DFT results

compound & symmetry & functional & result \\
\hline
trigonal Ba$_3$CaPu$_2$O$_9$ & P321 & r2SCAN+U & sizes of spin moments (with spin-orbit coupling, Pu) 2.55 μB \\
hexagonal Cu$_6$GeMoS$_8$ & P6$_3$mc & DFT (r2SCAN) & energy above hull 0.0 meV/atom; cohesive energy 4.03 eV/atom; density 4.45 g/cm³ \\
monoclinic Fr$_2$La$_6$N$_2$Te$_7$ & C2/m & r2SCAN+rVV10 & mean Bader charge (Fr) 0.79 e; mean Bader charge (La) 1.77 e; mean Bader charge (N) -1.68 e; mean Bader charge (Te) -1.27 e \\
tetragonal SrCu$_4$Au$_8$ & I4/mmm & DFT (r2SCAN) & states at the Fermi level 0.25 per eV per atom \\
trigonal NaMgNpCl$_6$ & P-31c & r2SCAN+U & sizes of spin moments (with spin-orbit coupling, Np) 3.58 μB; net spin moment (with spin-orbit coupling) 3.88 μB per formula unit \\
orthorhombic Y$_3$Ga$_2$Al & Pnma & DFT (r2SCAN) & field gradient Vzz (Al) 0.78 ×10²¹ V/m²; field gradient's asymmetry (Al) 0.27; quadrupole coupling size (Al) 2.75 MHz; highest NQR line (Al) 0.814 MHz \\
HoAu3Al7 & R-3c & DFT (r2SCAN) & resistivity times mean free path along worst axis 65.2 ×10⁻¹⁶ Ω m² \\
monoclinic CrMnP$_2$ & P2$_1$/m & DFT (r2SCAN) & resistivity times mean free path along worst axis 37.1 ×10⁻¹⁶ Ω m² \\